Calculated properties

epsilon-TiH2 (I4/mmm), +1.6% biaxial strain in the (001) plane by DFT (PBEsol) (remark: without LO-TO splitting) → highest optical phonon frequency at Γ 1374 1/cm
MoAl<sub>3</sub> (I4/mmm) by DFT (LDA) (remark: without LO-TO splitting) → highest optical phonon frequency at Γ 383 1/cm
RuCu<sub>2</sub>Al (Fm-3m), on the lattice of ZrCu2Al by DFT (PBEsol) (remark: without LO-TO splitting) → highest optical phonon frequency at Γ 191 1/cm
HfSnO4 (Cmmm), +2.4% biaxial strain in the (001) plane by CHGNet 0.3.0+D3(BJ) (machine-learned potential) (remark: without LO-TO splitting) → highest optical phonon frequency at Γ 669 1/cm
SnPbSi<sub>14</sub> (P-42m) by GFN1-xTB (tight binding) (remark: without LO-TO splitting) → highest optical phonon frequency at Γ 430 1/cm
WO3 (Pm-3m), -1% biaxial strain in the (110) plane by CHGNet 0.3.0 (machine-learned potential) (remark: without LO-TO splitting) → highest optical phonon frequency at Γ 532 1/cm
GeSn5N8 (I-4) by DFT (PBE) (remark: without LO-TO splitting) → highest optical phonon frequency at Γ 719 1/cm
bismuth telluride (Bi<sub>2</sub>Te<sub>3</sub>), sheet by DFT (PBEsol) (remark: without LO-TO splitting) → highest optical phonon frequency at Γ 148 1/cm